DFT results

Ge15 Si1 (space group P3m1, no. 156), (0001) biaxial strain, ε = +2.4%
functional: SCAN
direction-averaged in-plane stress σip (positive for tension): 3.823 GPa

In1 N5 Sc4 (space group I4/m, no. 87), (100) biaxial strain, ε = -1.6%
functional: PBE
direction-averaged in-plane stress σip (positive for tension): -6.761 GPa

AlInGa2Sb4 (space group Pm), +1.6% biaxial strain in the (001) plane
functional: PBE
remark: doubtful: the k-mesh, or the interpolation on it, may be too coarse
direction-averaged in-plane stress σip (positive for tension): 1.331 GPa

In1 O7 Sc1 Zn4 (space group P63/mmc, no. 194), (0001) biaxial strain, ε = +3%
functional: r2SCAN
direction-averaged in-plane stress σip (positive for tension): 7.957 GPa

Cu4Mn4PAs3 (space group Amm2), +2% biaxial strain in the (001) plane, other dimensions held
functional: PBEsol
remark: not the ground state; doubtful
direction-averaged in-plane stress σip (positive for tension): 3.310 GPa

BaSrHf2O6 (space group Fm-3m), -3.6% biaxial strain in the (001) plane, other dimensions held
functional: r2SCAN
direction-averaged in-plane stress σip (positive for tension): -20.16 GPa

Ag2 Au1 Pd1 (space group Pmm2, no. 25), (001) biaxial strain, ε = -3%
functional: PBEsol
direction-averaged in-plane stress σip (positive for tension): -7.255 GPa

Cd1 Mg2 Pb1 (space group Pmm2, no. 25), (100) biaxial strain, ε = -3%
functional: RPBE
direction-averaged in-plane stress σip (positive for tension): -0.209 GPa